Relaxed structures from a DFT study of Ru on W's site at the ⟨100⟩ edge dislocation in W (Im-3m)

They can include metastable forms and reference structures, such as a clean host or a free molecule. Learned potentials proposed many of the starting structures, and made any amorphous part.

The defect in the dipole's cell (RuW587), relaxed in PBEsol with the first 382 atoms held:
588
Lattice="33.445 0 0 0.0809 31.2054 2.2307 0 0 8.9226" pbc="T T T"
W 2.45 0.112 2.232
W 15.821 0.064 2.232
W 5.795 0.27 2.232
W 12.425 0.322 2.232
W 9.115 0.389 2.233
W 24.232 1.835 2.231
W 20.968 1.888 2.232
W 27.504 1.912 2.231
W 30.802 2.045 2.232
W 17.658 2.068 2.232
W 0.664 2.185 2.232
W 3.999 2.333 2.232
W 14.274 2.309 2.232
W 7.396 2.539 2.232
W 10.779 2.627 2.232
W 22.636 4.068 2.231
W 25.859 4.076 2.231
W 19.402 4.161 2.232
W 29.096 4.163 2.231
W 16.137 4.323 2.232
W 32.348 4.284 2.231
W 2.171 4.414 2.232
W 12.809 4.541 2.233
W 5.481 4.56 2.232
W 8.957 4.834 2.232
W 21.084 6.326 2.231
W 24.266 6.288 2.231
W 27.449 6.329 2.231
W 17.896 6.437 2.232
W 30.641 6.422 2.231
W 0.392 6.541 2.232
W 14.69 6.59 2.232
W 3.595 6.667 2.232
W 11.393 6.681 2.233
W 6.807 6.814 2.232
W 22.718 8.534 2.231
W 25.854 8.534 2.232
W 19.59 8.608 2.232
W 28.993 8.598 2.231
W 16.487 8.743 2.232
W 32.126 8.707 2.232
W 1.792 8.837 2.232
W 13.454 8.913 2.232
W 4.85 8.987 2.232
W 7.802 9.185 2.233
W 10.563 9.183 2.232
W 21.205 10.814 2.231
W 24.3 10.77 2.231
W 27.401 10.803 2.231
W 18.135 10.932 2.232
W 30.495 10.9 2.231
W 0.12 11.032 2.232
W 15.109 11.109 2.232
W 3.159 11.185 2.232
W 12.132 11.34 2.232
W 6.156 11.366 2.233
W 9.147 11.52 2.232
W 31.969 13.237 2.232
W 16.683 13.304 2.232
W 1.557 13.392 2.232
W 13.679 13.516 2.232
W 4.576 13.559 2.232
W 7.603 13.698 2.233
W 10.657 13.694 2.232
W 33.437 15.603 2.232
W 15.21 15.702 2.232
W 3.022 15.76 2.233
W 6.063 15.893 2.233
W 9.124 15.944 2.233
W 12.184 15.875 2.233
W 1.46 17.969 2.232
W 4.512 18.101 2.233
W 13.72 18.072 2.232
W 7.584 18.179 2.233
W 10.661 18.172 2.233
W 2.935 20.306 2.233
W 6.028 20.403 2.233
W 9.13 20.437 2.233
W 12.224 20.392 2.233
W 4.436 22.608 2.233
W 7.576 22.673 2.232
W 10.712 22.672 2.233
W 2.789 24.784 2.233
W 5.981 24.877 2.233
W 9.164 24.918 2.233
W 12.345 24.88 2.233
W 1.082 26.922 2.233
W 4.334 27.044 2.233
W 14.027 27.045 2.232
W 7.571 27.131 2.233
W 10.794 27.138 2.233
W 32.765 29.021 2.232
W 15.771 29.138 2.232
W 2.628 29.161 2.232
W 5.926 29.295 2.233
W 12.462 29.318 2.232
W 9.198 29.371 2.233
W 17.608 31.142 2.232
W 30.98 31.095 2.232
W 0.782 0.036 4.463
W 4.119 0.189 4.463
W 14.101 0.205 4.463
W 7.46 0.346 4.463
W 10.766 0.388 4.463
W 22.601 1.844 4.462
W 25.863 1.861 4.462
W 19.317 1.969 4.462
W 29.15 1.976 4.462
W 32.454 2.115 4.462
W 15.971 2.182 4.463
W 2.324 2.257 4.463
W 5.684 2.424 4.463
W 12.457 2.529 4.462
W 9.075 2.605 4.463
W 21.022 4.102 4.462
W 24.245 4.059 4.462
W 27.475 4.113 4.462
W 17.77 4.238 4.462
W 30.719 4.221 4.462
W 0.532 4.348 4.462
W 14.488 4.428 4.463
W 3.808 4.481 4.462
W 7.179 4.674 4.463
W 10.594 4.912 4.462
W 22.674 6.297 4.462
W 25.855 6.3 4.462
W 19.489 6.374 4.462
W 29.042 6.37 4.462
W 16.29 6.512 4.463
W 32.237 6.48 4.462
W 1.988 6.603 4.462
W 5.187 6.731 4.463
W 13.061 6.655 4.463
W 8.479 6.904 4.462
W 24.284 8.525 4.462
W 21.151 8.563 4.462
W 27.423 8.559 4.462
W 30.56 8.65 4.462
W 18.032 8.67 4.462
W 0.24 8.77 4.463
W 14.951 8.826 4.463
W 3.329 8.908 4.463
W 11.968 9.009 4.462
W 6.335 9.067 4.464
W 9.197 9.36 4.463
W 22.75 10.782 4.462
W 25.85 10.777 4.462
W 28.95 10.845 4.462
W 19.666 10.865 4.462
W 16.614 11.014 4.463
W 32.033 10.962 4.462
W 1.644 11.107 4.463
W 13.614 11.212 4.463
W 4.661 11.273 4.463
W 7.637 11.475 4.463
W 10.658 11.481 4.463
W 0.043 13.313 4.463
W 15.179 13.408 4.463
W 3.068 13.475 4.463
W 6.085 13.639 4.463
W 12.176 13.619 4.463
W 9.13 13.722 4.463
W 1.507 15.683 4.463
W 4.54 15.831 4.463
W 13.7 15.797 4.463
W 7.59 15.933 4.464
W 10.656 15.926 4.463
W 2.984 18.04 4.463
W 12.194 18.133 4.463
W 6.046 18.15 4.464
W 9.123 18.187 4.464
W 4.48 20.361 4.463
W 7.579 20.429 4.463
W 10.68 20.424 4.464
W 2.869 22.557 4.463
W 6.007 22.647 4.463
W 12.279 22.643 4.463
W 9.146 22.681 4.463
W 4.387 24.836 4.464
W 7.574 24.906 4.463
W 10.756 24.91 4.463
W 2.711 26.986 4.463
W 5.955 27.093 4.463
W 9.185 27.148 4.463
W 12.408 27.104 4.463
W 0.975 29.091 4.463
W 4.28 29.231 4.463
W 14.113 29.237 4.463
W 7.566 29.345 4.463
W 10.829 29.363 4.463
W 32.647 31.17 4.463
W 2.45 0.112 6.693
W 15.821 0.064 6.694
W 5.795 0.27 6.694
W 12.425 0.322 6.694
W 9.115 0.389 6.694
W 24.232 1.835 6.693
W 20.968 1.888 6.693
W 27.504 1.912 6.693
W 30.802 2.045 6.693
W 17.658 2.068 6.693
W 0.664 2.185 6.693
W 3.999 2.333 6.693
W 14.274 2.309 6.694
W 7.396 2.539 6.694
W 10.779 2.627 6.694
W 22.636 4.068 6.693
W 25.859 4.076 6.693
W 19.402 4.161 6.693
W 29.096 4.163 6.693
W 16.137 4.323 6.693
W 32.348 4.284 6.693
W 2.171 4.414 6.693
W 12.809 4.541 6.694
W 5.481 4.56 6.694
W 8.957 4.834 6.694
W 21.084 6.326 6.693
W 24.266 6.288 6.693
W 27.449 6.329 6.693
W 17.896 6.437 6.693
W 30.641 6.422 6.693
W 0.392 6.541 6.693
W 14.69 6.59 6.693
W 3.595 6.667 6.693
W 11.393 6.681 6.694
W 6.807 6.814 6.693
W 22.718 8.534 6.693
W 25.854 8.534 6.693
W 19.59 8.608 6.693
W 28.993 8.598 6.693
W 16.487 8.743 6.693
W 32.126 8.707 6.693
W 1.792 8.837 6.693
W 13.454 8.913 6.693
W 4.85 8.987 6.694
W 7.802 9.185 6.694
W 10.563 9.183 6.694
W 21.205 10.814 6.693
W 24.3 10.77 6.692
W 27.401 10.803 6.693
W 18.135 10.932 6.693
W 30.495 10.9 6.693
W 0.12 11.032 6.693
W 15.109 11.109 6.693
W 3.159 11.185 6.693
W 12.132 11.34 6.693
W 6.156 11.366 6.694
W 9.147 11.52 6.694
W 31.969 13.237 6.693
W 16.683 13.304 6.693
W 1.557 13.392 6.693
W 13.679 13.516 6.694
W 4.576 13.559 6.694
W 7.603 13.698 6.694
W 10.657 13.694 6.694
W 33.437 15.603 6.694
W 15.21 15.702 6.693
W 3.022 15.76 6.694
W 6.063 15.893 6.694
W 9.124 15.944 6.694
W 12.184 15.875 6.694
W 1.46 17.969 6.694
W 4.512 18.101 6.694
W 13.72 18.072 6.694
W 7.584 18.179 6.694
W 10.661 18.172 6.694
W 2.935 20.306 6.694
W 6.028 20.403 6.694
W 9.13 20.437 6.694
W 12.224 20.392 6.694
W 4.436 22.608 6.694
W 7.576 22.673 6.694
W 10.712 22.672 6.694
W 2.789 24.784 6.694
W 5.981 24.877 6.694
W 9.164 24.918 6.694
W 12.345 24.88 6.694
W 1.082 26.922 6.694
W 4.334 27.044 6.694
W 14.027 27.045 6.694
W 7.571 27.131 6.694
W 10.794 27.138 6.694
W 32.765 29.021 6.693
W 15.771 29.138 6.694
W 2.628 29.161 6.694
W 5.926 29.295 6.694
W 12.462 29.318 6.694
W 9.198 29.371 6.694
W 17.608 31.142 6.693
W 30.98 31.095 6.693
W 0.782 0.036 8.924
W 4.119 0.189 8.924
W 14.101 0.205 8.925
W 7.46 0.346 8.925
W 10.766 0.388 8.925
W 22.601 1.844 8.924
W 25.863 1.861 8.924
W 19.317 1.969 8.924
W 29.15 1.976 8.924
W 32.454 2.115 8.924
W 15.971 2.182 8.924
W 2.324 2.257 8.924
W 5.684 2.424 8.925
W 12.457 2.529 8.924
W 9.075 2.605 8.925
W 21.022 4.102 8.924
W 24.245 4.059 8.924
W 27.475 4.113 8.924
W 17.77 4.238 8.924
W 30.719 4.221 8.924
W 0.532 4.348 8.924
W 14.488 4.428 8.925
W 3.808 4.481 8.924
W 7.179 4.674 8.924
W 10.594 4.912 8.924
W 22.674 6.297 8.924
W 25.855 6.3 8.924
W 19.489 6.374 8.924
W 29.042 6.37 8.923
W 16.29 6.512 8.924
W 32.237 6.48 8.924
W 1.988 6.603 8.924
W 5.187 6.731 8.925
W 13.061 6.655 8.925
W 8.479 6.904 8.924
W 24.284 8.525 8.924
W 21.151 8.563 8.924
W 27.423 8.559 8.924
W 30.56 8.65 8.924
W 18.032 8.67 8.924
W 0.24 8.77 8.924
W 14.951 8.826 8.924
W 3.329 8.908 8.924
W 11.968 9.009 8.924
W 6.335 9.067 8.925
W 9.196 9.36 8.925
W 22.75 10.782 8.924
W 25.85 10.777 8.924
W 28.95 10.845 8.924
W 19.666 10.865 8.924
W 16.614 11.014 8.925
W 32.033 10.962 8.924
W 1.644 11.107 8.925
W 13.614 11.212 8.924
W 4.661 11.273 8.925
W 7.637 11.475 8.925
W 10.658 11.481 8.925
W 0.043 13.313 8.925
W 15.179 13.408 8.924
W 3.068 13.475 8.924
W 6.085 13.639 8.925
W 12.176 13.619 8.925
W 9.13 13.722 8.925
W 1.507 15.683 8.924
W 4.54 15.831 8.924
W 13.7 15.797 8.924
W 7.59 15.933 8.924
W 10.656 15.926 8.924
W 2.984 18.04 8.924
W 12.194 18.133 8.924
W 6.046 18.15 8.924
W 9.123 18.187 8.924
W 4.48 20.361 8.924
W 7.579 20.429 8.924
W 10.68 20.424 8.924
W 2.869 22.557 8.924
W 6.007 22.647 8.924
W 12.279 22.643 8.924
W 9.146 22.681 8.924
W 4.387 24.836 8.924
W 7.574 24.906 8.924
W 10.756 24.91 8.924
W 2.711 26.986 8.924
W 5.955 27.093 8.924
W 9.185 27.148 8.924
W 12.408 27.104 8.924
W 0.975 29.091 8.924
W 4.28 29.231 8.924
W 14.113 29.237 8.924
W 7.566 29.345 8.924
W 10.829 29.363 8.924
W 32.647 31.17 8.924
W 22.768 13.036 2.231
W 25.845 13.028 2.231
W 19.71 13.137 2.232
W 28.917 13.106 2.231
W 21.246 15.336 2.232
W 24.305 15.264 2.232
W 27.368 15.31 2.232
W 30.408 15.445 2.232
W 18.221 15.508 2.232
W 22.773 17.52 2.23
W 25.827 17.509 2.23
W 28.853 17.648 2.232
W 19.756 17.702 2.232
W 31.872 17.815 2.232
W 16.751 17.906 2.232
W 24.289 19.692 2.218
W 27.271 19.839 2.227
W 21.315 19.887 2.227
W 30.268 20.021 2.231
W 18.332 20.104 2.231
W 33.308 20.175 2.232
W 15.299 20.276 2.232
W 25.625 22.023 2.245
W 22.904 22.059 2.219
W 28.566 22.22 2.233
W 20.003 22.299 2.233
W 31.631 22.37 2.233
W 1.301 22.5 2.231
W 16.953 22.464 2.233
W 13.843 22.598 2.232
W 26.597 24.387 2.223
W 22.021 24.525 2.246
W 29.824 24.539 2.231
W 18.743 24.617 2.23
W 33.034 24.666 2.232
W 15.534 24.768 2.232
W 24.462 26.365 2.231
W 27.938 26.642 2.229
W 20.613 26.673 2.23
W 31.253 26.791 2.232
W 17.292 26.883 2.231
W 22.649 28.578 2.231
W 26.029 28.662 2.229
W 19.153 28.899 2.23
W 29.425 28.871 2.231
W 24.314 30.816 2.231
W 21.004 30.886 2.232
W 27.632 30.934 2.23
W 24.306 13.019 4.462
W 21.235 13.075 4.462
W 27.383 13.055 4.462
W 18.192 13.213 4.462
W 30.446 13.166 4.462
W 22.773 15.282 4.462
W 25.839 15.273 4.462
W 19.731 15.416 4.462
W 28.89 15.374 4.462
W 31.923 15.524 4.463
W 16.716 15.606 4.462
W 24.3 17.49 4.462
W 21.257 17.595 4.462
W 27.345 17.565 4.462
W 30.362 17.732 4.462
W 18.255 17.806 4.462
W 33.387 17.895 4.462
W 15.24 17.997 4.463
W 22.777 19.732 4.462
W 25.795 19.73 4.462
W 28.767 19.933 4.462
W 19.829 20.006 4.463
W 31.783 20.101 4.462
W 1.395 20.245 4.463
W 16.822 20.195 4.462
W 13.766 20.341 4.463
W 24.24 21.83 4.462
W 27.101 22.139 4.461
W 21.479 22.215 4.463
W 30.103 22.298 4.462
W 18.483 22.384 4.463
W 33.189 22.438 4.462
W 15.4 22.536 4.463
W 24.934 24.3 4.463
W 28.235 24.477 4.462
W 20.362 24.556 4.462
W 31.435 24.604 4.463
W 1.19 24.727 4.463
W 17.14 24.695 4.462
W 13.941 24.832 4.463
W 22.836 26.288 4.463
W 26.241 26.528 4.462
W 29.614 26.725 4.462
W 18.938 26.782 4.462
W 32.895 26.858 4.462
W 15.659 26.968 4.463
W 24.354 28.601 4.462
W 20.972 28.679 4.463
W 27.741 28.78 4.462
W 31.101 28.948 4.462
W 17.457 29.025 4.462
W 22.663 30.818 4.462
W 25.968 30.859 4.462
W 19.328 31.001 4.462
W 29.309 31.016 4.462
W 22.768 13.036 6.693
W 25.845 13.028 6.693
W 19.71 13.137 6.693
W 28.917 13.106 6.693
W 21.246 15.335 6.692
W 24.305 15.264 6.692
W 27.368 15.31 6.692
W 30.408 15.445 6.693
W 18.221 15.508 6.693
W 22.774 17.521 6.694
W 25.827 17.509 6.693
W 28.853 17.648 6.692
W 19.756 17.702 6.692
W 31.872 17.815 6.693
W 16.75 17.906 6.693
W 24.289 19.692 6.706
W 27.27 19.84 6.696
W 21.315 19.887 6.698
W 30.268 20.022 6.694
W 18.332 20.104 6.694
W 33.308 20.175 6.693
W 15.299 20.276 6.693
W 25.625 22.023 6.678
W 22.905 22.06 6.704
W 28.566 22.221 6.691
W 20.003 22.299 6.692
W 31.631 22.37 6.692
W 1.301 22.5 6.694
W 16.953 22.465 6.692
W 13.842 22.598 6.694
W 26.597 24.387 6.701
W 22.021 24.525 6.677
W 29.824 24.539 6.694
W 18.743 24.617 6.694
W 33.034 24.666 6.693
W 15.534 24.768 6.693
W 24.462 26.365 6.693
W 27.938 26.641 6.695
W 20.613 26.673 6.693
W 31.253 26.791 6.694
W 17.292 26.883 6.693
W 22.649 28.578 6.693
W 26.029 28.662 6.695
W 19.153 28.899 6.694
W 29.424 28.871 6.694
W 24.314 30.816 6.693
W 21.004 30.886 6.693
W 27.632 30.934 6.694
W 24.306 13.019 8.923
W 21.235 13.075 8.923
W 27.383 13.056 8.923
W 18.192 13.214 8.924
W 30.446 13.166 8.924
W 22.772 15.283 8.923
W 25.838 15.272 8.923
W 19.731 15.416 8.923
W 28.89 15.374 8.923
W 31.922 15.525 8.924
W 16.716 15.607 8.924
W 24.299 17.485 8.923
W 21.254 17.593 8.923
W 27.349 17.556 8.923
W 30.363 17.731 8.924
W 18.255 17.806 8.923
W 33.387 17.895 8.923
W 15.24 17.997 8.924
W 22.772 19.733 8.924
W 25.799 19.719 8.923
W 28.764 19.936 8.923
W 19.827 20.009 8.924
W 31.783 20.103 8.923
W 1.395 20.245 8.924
W 16.822 20.197 8.924
W 13.766 20.342 8.924
Ru 24.288 21.78 8.923
W 27.059 22.134 8.923
W 21.526 22.206 8.924
W 30.084 22.299 8.923
W 18.504 22.385 8.924
W 33.184 22.437 8.924
W 15.407 22.536 8.924
W 24.862 24.257 8.924
W 20.376 24.547 8.923
W 28.226 24.471 8.923
W 31.435 24.602 8.924
W 1.191 24.727 8.924
W 17.142 24.693 8.924
W 13.941 24.832 8.924
W 22.841 26.274 8.925
W 26.22 26.504 8.923
W 29.611 26.721 8.924
W 18.942 26.775 8.923
W 32.894 26.858 8.924
W 15.66 26.967 8.924
W 24.349 28.598 8.923
W 20.974 28.679 8.924
W 27.73 28.771 8.923
W 31.101 28.948 8.924
W 17.458 29.024 8.923
W 22.663 30.819 8.923
W 25.968 30.859 8.923
W 19.329 31.001 8.923
W 29.308 31.014 8.924
